Simulation summary

crystal & space group & system & functional & remark & result \\
\hline
orthorhombic Au₂PRbS₄ & I222 & - & HSE06 & - & lowest optical phonon frequency at Γ (imaginary shown as negative) 22.58 cm-1 \\
orthorhombic HfOSc₂ & Cmmm & - & SevenNet-0 (machine-learned potential) & - & average volume per atom 17.7 Å³ per atom \\
CaC2-type C₂Sr & - & (110) in-plane biaxial strain of +2.4% & HSE06 & - & calculated energy gap 3.05 eV \\
rhombohedral PtTeY₂ & R3̄m & - & r2SCAN & without LO-TO splitting & ω_max(Γ) 175 cm-1 \\
BaSrBiBr & R-3m & - & LDA & - & calculated smallest direct gap 1.502 eV \\
rhombohedral AuIn₂Pd₂Sb & R3̄m & - & PBEsol & without LO-TO splitting & ω_max(Γ) 181 cm-1 \\
monoclinic O₇Si₂Y₂ & C2/m & fixed Sc₂Si₂O₇ cell & r2SCAN & - & mean nearest-neighbour distance 1.689 angstrom; ⟨d_NN⟩ (Y site, 6-fold coordination) 2.171 angstrom \\
cubic AgAlNiTi & F4̄3m & - & MACE-MPA-0 (machine-learned potential) & - & bulk modulus K 135 GPa \\
orthorhombic CdCu₂S₂Se₂Ti & Fmm2 & fixed Cu₂ZnTiS₂Se₂ cell & r2SCAN & without LO-TO splitting & ω_max(Γ) 429 cm-1 \\
orthorhombic Ca₃OSi & Imma & (001) biaxial strain, ε_∥ = +2%, ε_⊥ = 0 & r2SCAN & - & strain energy 8.046 meV per atom; average in-plane stress (σ_xx + σ_yy)/2 (tensile > 0) 2.966 GPa \\
trigonal GeO₆Ti₂ & P3̄1m & fixed Ti₂SnO₆ cell & PBEsol+U & - & calculated smallest direct gap 1.847 eV \\
monoclinic AlNbO₄ & P2₁/c & fixed ScNbO₄ cell & r2SCAN & - & lowest optical phonon frequency at Γ (imaginary shown as negative) -205.3 cm-1; average high-frequency dielectric constant 5.034; mean long-wavelength refractive index 2.244 \\
K2MoOBr5 & I4mm & - & PBEsol+DMFT & - & largest paramagnetic-state d-shell local moment at long times 0.935 μB; max. d-shell μ_inst 1.765 μB \\
rhombohedral MgPb₃S₃Se & R3m & - & PBEsol & - & average volume per atom 24.3 Å³ per atom \\
hexagonal Ge₂PdPtZr₂ & P6̄m2 & - & HSE06 & doubtful: it includes the strain energy of another functional's geometry & formation energy from the elements -0.93 eV per atom \\
tetragonal AlGa₄P₅ & I4̄ & - & r2SCAN & - & lowest optical phonon frequency at Γ (imaginary shown as negative) 120.4 cm-1 \\